Cu$_{15}$Ga$_4$Si (space group P4/mmm, no. 123)
functional: r²SCAN
nearest neighbours (Cu–Cu): 2.52 Å
nearest neighbours (Cu–Si): 2.52 Å
nearest neighbours (Cu–Ga): 2.57 Å